Calculated properties

With GAM, we obtain for ordered Cs₀.₅Li₀.₅I in No. 129 an average high-frequency dielectric constant of 3.028, a zero-frequency electronic refractive index (directional average) of 1.740 and a birefringence (n_e − n_o) of -0.033.

With MS2, we obtain for CaGePtSi₂ in No. 107 a mean density of states in a window of roughly ±0.2 eV centred on E_F of 0.273 states/eV per atom.

With HSE, we obtain for In4PBi2Sb in P-4m2 a volume per atom of 34.0 Å^3/atom.

With DFT-LDA, we obtain for GeMoSi₃V in No. 8 (biaxially strained by +4.5% in the (100) plane) a mean density of states in a window of roughly ±0.2 eV centred on E_F of 0.373 states/eV per atom, an E_strained − E_unstrained of 64.31 meV atom⁻¹ and an average of the two in-plane principal stresses (tension taken as positive) of 16.10 GPa.

Calculations on LaO₄Pd in No. 2 with HSE (remark: doubtful: the run may have ended in a false, metastable or unconverged electronic or spin state) yield a lowest optical phonon frequency at Γ (imaginary shown as negative) of 21.74 1/cm.

Calculations on Cu2NiCo in P4/mmm with PBEsol+DMFT yield a maximum dynamically screened moment of a d shell in the paramagnetic state of 1.495 μ_B, a largest instantaneous d-shell moment m_inst of 1.783 μ_B and a quasiparticle mass enhancement 1/Z of 5.601.

Calculations on CN₃RuW₃ in No. 187 with PBEsol+DMFT yield a maximum dynamically screened moment of a d shell in the paramagnetic state of 0.247 μ_B, a largest instantaneous d-shell moment m_inst of 1.647 μ_B and a quasiparticle mass enhancement 1/Z of 1.133.

Calculations on Pb₄S₂Se₃Sn in No. 44 with PET-OMat-S (machine-learned potential) yield a volume per atom of 28.4 Å^3/atom.

With HSE, we obtain for TaNiGe in P-6m2 (remark: doubtful: it includes the strain energy of another functional's geometry) an enthalpy of formation of -0.38 eV per atom.

With PET-MAD-S 1.6 (machine-learned potential), we obtain for N₄Nb₂TaV in No. 156 (remark: without LO-TO splitting) a highest phonon wavenumber at q = 0 (without LO–TO splitting) of 715 1/cm.

Calculations on Sn2GeSi5 in Pmm2 with GGA-PBEsol yield an enthalpy of formation of 0.09 eV per atom.

Calculations on MgGa2HfO6 in R3 (-2.4% uniaxial strain along [11-20]) with r²SCAN (remark: without LO-TO splitting) yield a highest phonon wavenumber at q = 0 (without LO–TO splitting) of 700 1/cm.

With r²SCAN, we obtain for PSb₃Sn₂Zn₂ in No. 5 a volume per atom of 29.0 Å^3/atom.

Calculations on Pt₂SSe₅Zr in No. 8 with rVV10 yield a m_e* of 0.52 m0.

With r²SCAN, we obtain for wurtsalt N₂ZnZr (biaxially strained by +1.5% in the (0001) plane) an out-of-plane strain ε_⊥ for the (0001) orientation of -0.781 %.

With MACE-MPA-0 (machine-learned potential), we obtain for Sc3As2Bi in P-3m1 a B_0 of 76 GPa.

Calculations on lanthanum yttrium oxide (LaYO₃) in No. 11 with GGA-PBEsol yield a volume per atom of 18.2 Å^3/atom.

Calculations on AsBaGeRu₂ in No. 107 with r²SCAN yield an enthalpy of formation of -0.66 eV per atom.

With r²SCAN, we obtain for ordered AlAs₀.₆Sb₀.₄ in No. 44 ((001) in-plane biaxial strain of +3%, no out-of-plane cell relaxation) an E_strained − E_unstrained of 20.18 meV atom⁻¹ and an average of the two in-plane principal stresses (tension taken as positive) of 3.995 GPa.

With HSE, we obtain for ordered Hg₀.₂₅Zn₀.₇₅S in No. 8 a volume per atom of 21.4 Å^3/atom.

With GGA-PBEsol, we obtain for Y3Au3Ag3Al2Ga in Imm2 a mean density of states in a window of roughly ±0.4 eV centred on E_F of 0.377 states/eV per atom.

With HISS+SOC, we obtain for Ga₂S₂Se₂Zn in No. 5 a volume per atom of 22.2 Å^3/atom.

Calculations on Ga₅InP₃Sb₃ in No. 156 (biaxially strained by -3% in the (112̄0) plane) with PET-MAD-S 1.6 (machine-learned potential) (remark: without LO-TO splitting) yield a highest phonon wavenumber at q = 0 (without LO–TO splitting) of 384 1/cm.

With GGA-PBEsol, we obtain for AsLi₂S₄Tl in No. 121 (remark: without LO-TO splitting) a highest phonon wavenumber at q = 0 (without LO–TO splitting) of 393 1/cm.

With GGA-PBEsol, we obtain for Ag₂SrZn₂Zr in No. 164 an enthalpy of formation of -0.21 eV per atom.

With r²SCAN, we obtain for BrKO₆Pd in No. 149 a lowest optical phonon frequency at Γ (imaginary shown as negative) of 105.2 1/cm, an average high-frequency dielectric constant of 4.535 and a zero-frequency electronic refractive index (directional average) of 2.130.

With PBEsol+DMFT, we obtain for LaNiSb2 in P4/nmm (+1% biaxial strain in the (110) plane, other dimensions held) a maximum dynamically screened moment of a d shell in the paramagnetic state of 0.080 μ_B, a largest instantaneous d-shell moment m_inst of 0.958 μ_B and a quasiparticle mass enhancement 1/Z of 1.206.

Calculations on Rb2CdZnSb2 in P-6m2 with BEEF-vdW yield a Voigt–Reuss–Hill shear modulus of 13.16 GPa, a Hill-averaged Young's modulus of 32.46 GPa, a C11 of 54.66 GPa, a C12 of 20.57 GPa, a C13 of 6.26 GPa and a C33 of 25.54 GPa.

Calculations on Al₂MgNi in No. 63 with GGA-PBEsol yield a Debye temperature from elastic wave velocities of 474.1 K.

Calculations on H₄Na₄PdPt in No. 65 with mBEEF yield a volume per atom of 14.1 Å^3/atom.

With PBEsol+DMFT, we obtain for Fe3Al in Fm-3m (+3.6% biaxial strain in the (111) plane) a maximum dynamically screened moment of a d shell in the paramagnetic state of 2.356 μ_B and a largest instantaneous d-shell moment m_inst of 2.640 μ_B.

Calculations on InGa6As7 in I-4m2 with r²SCAN yield a m_e* of 0.04 m0.